Q: What does r2SCAN meta-GGA give for LaGa$_{2}$Cu$_{3}$O$_{6}$ in C2/m, #12?
A: The computed energy gap is 1.54 eV.

Task: estimate the r2SCAN meta-GGA result for Sn$_{2}$Pb$_{3}$Si$_{3}$ in Cmm2, #35.
Answer: min. optical phonon freq. at Γ (imag. as negative) 16.03 cm⁻¹

Q: What does GGA-PBEsol give for Cd2Zn3S2Se3 in R3m (+2% biaxial strain in the (11-20) plane)?
A: The atomic volume is 23.8 Å^3/atom.

Task: estimate the DFT-LDA result for Ba$_{2}$SrZnS$_{4}$ in Cmmm, #65 (remark: doubtful).
Answer: direction-averaged hole mass m$_{h}$ (harmonic mean) 0.435 m_0

Q: What does optB86b-vdW give for ZrZn$_{2}$ in P6$_{3}$/mmc, #194?
A: The DOS near E$_{F}$ (about ±0.2 eV) is 0.338 states/eV per atom.

Q: What does GGA-PBEsol give for AuGaS2 in I-42d (on the lattice of AgGaS2)?
A: The computed energy gap is 0.00 eV.

Q: What does MACE-MPA-0 (machine-learned potential) give for tetragonal YNbO$_{4}$ in I4$_{1}$/a, #88 (+1.5% uniaxial strain along [001])?
A: The strain energy is 1.355 meV/atom and the applied uniaxial stress (σ > 0 for tension) is 2.218 GPa.

Q: What does MVS give for PbO$_{2}$ in I4$_{1}$/amd, #141?
A: The computed lowest direct band-gap energy E$_{dir}$ is 1.004 eV.